First-principles data

Ga2S3 (Imm2), P on S's site, site 4d at 0 0.33 0.24, in the growth that favours it most by r2SCAN with HSE06 band edges (remark: further charges may be stable) => formation energy with Fermi level in mid gap 0.58 eV
chalcopyrite cadmium silicon arsenide, Va_{Si}, defect formation energy minimized over growth conditions by r2SCAN with HSE06 band edges (remark: further charges may be stable) => formation energy with Fermi level in mid gap 1.83 eV
Cu2GeS4Sr (P3221, No. 154), Cr_{Cu}, defect formation energy minimized over growth conditions by r2SCAN with HSE06 band edges => formation energy with Fermi level in mid gap 1.61 eV
ZrMo2O8 (C2/m), interstitial H, in the growth that favours it most by r2SCAN+rVV10 with HSE06 band edges (remark: further charges may be stable) => formation energy with Fermi level in mid gap -0.33 eV
Hf2Pt4Sb4Zr (I-42m, No. 121), Se_{Sb}, 4c site (0, 0.5, 0), most favorable growth conditions for this defect by r2SCAN with HSE06 band edges (remark: further charges may be stable) => formation energy with Fermi level in mid gap 1.79 eV
O7SnTi3 (P21/m, No. 11), Va_{O}, 2e site, x = 0.34, y = 0.25, z = 0.45, in the growth limit that most favours the defect by r2SCAN with HSE06 band edges (remark: further charges may be stable; By its imaginary polar vibration the perfect crystal would distort at 0 K, and these numbers are for the undistorted form) => formation energy with Fermi level in mid gap 0.27 eV
α-gallium(III) oxide, H_{i}, defect formation energy minimized over growth conditions by r2SCAN with HSE06 band edges => formation energy with Fermi level in mid gap 0.55 eV
SrO2 (strontium peroxide) (C2/c, No. 15), Va_{Sr}, in equilibrium with the competing phases the host would decompose into by r2SCAN with HSE06 band edges (remark: further charges may be stable) => formation energy with Fermi level in mid gap 0.03 eV
BCuHg2S4 (I-4, No. 82), Be_{B}, defect formation energy minimized over growth conditions by r2SCAN with HSE06 band edges (remark: further charges may be stable) => formation energy with Fermi level in mid gap 0.49 eV
Ca2Se4Si (Pnma, No. 62), La_{Ca}, 4c site (0.23, 0.25, 0.48), most favorable growth conditions for this defect by r2SCAN+rVV10 with HSE06 band edges => formation energy with Fermi level in mid gap 0.77 eV
CaO6Pt3 (Cmmm, No. 65), N_{O}, Wyckoff 8p (0.21, 0.37, 0), in the growth environment where the defect forms most readily by r2SCAN with HSE06 band edges => formation energy with Fermi level in mid gap 2.22 eV
Ba2GeSe2Te2 (P21/m, No. 11), Se_{Te}, 2e site, x = 0.61, y = 0.25, z = 0.4, in the growth limit that most favours the defect by r2SCAN+rVV10 with HSE06 band edges => formation energy with Fermi level in mid gap -0.03 eV